Formula & Symmetry & Functional & Remark & ΔE$_{f}$ [eV/atom] \\
\hline
ilmenite-type CaSnO$_{3}$ & - & HSE06 & - & -2.30 \\
SnPbSi$_{2}$CGe$_{3}$ & Cm, monoclinic & PBEsol & - & 0.36 \\
Hg$_{3}$Ga$_{3}$Te$_{2}$SeI$_{3}$ & P31m, trigonal & r2SCAN+D3(BJ) & - & -0.47 \\
NaBaLaWO6 & F-43m & PBEsol & - & -2.69 \\
Rb$_{2}$ZrClI$_{2}$Br$_{3}$ & Fmm2, orthorhombic & mBEEF & - & -1.83 \\
In$_{5}$SnSb$_{3}$Te & P1, triclinic & r2SCAN+D3(BJ)-ATM & - & -0.21 \\
Rb$_{2}$LiRhBr$_{6}$ & P-3m1, trigonal & PET-OMAD-S (machine-learned potential) & - & -1.33 \\
MgNbPt$_{2}$ & P4/mmm, tetragonal & r²SCAN & - & -0.81 \\
ScGaN2 & R3m & MACE-MPA-0 (machine-learned potential) & - & -1.02 \\
In3Ga3N4Sb2 & P3m1 & PBEsol & - & 0.00 \\
PdCu$_{2}$Al & F-43m, cubic & PET-OMat-S (machine-learned potential) & - & -0.38 \\
Zr3NbN4 & I4/mmm & PBEsol & - & -1.74 \\
NbTaW2Mo4 & P4/mmm & PET-MAD-S 1.6 (machine-learned potential) & - & -0.11 \\
BaSrPdPtH$_{8}$ & Cm, monoclinic & LDA & doubtful: it includes the strain energy of another functional's geometry & -0.58 \\
ordered In$_{0.6}$Al$_{0.4}$N & Imm2, orthorhombic & r²SCAN & - & -0.65 \\
HgBe$_{3}$S$_{2}$Se$_{2}$ & Cmm2, orthorhombic & r2SCAN-L & - & -0.70 \\